(0001)-oriented wurtzite Al0.67Sc0.33N between shorted (111)-oriented platinum electrodes, 8 cation planes thick, ordered alloy with zigzag chains of the rarer cation, fcc Pt strained to fit the film, abrupt single-domain model, with Ga in place of all the outermost cations at its top interface, polarized toward the top interface, at the interface that the polarization points toward | r²SCAN+rVV10 (remark: not checked against measurements) | areal density of Ga(film)–Pt(electrode) contacts 21.7 per nm² | shortest contact distance between film Ga and electrode Pt atoms 2.50 Å | mean separation of film Ga and electrode Pt atoms in contact across the interface 2.77 Å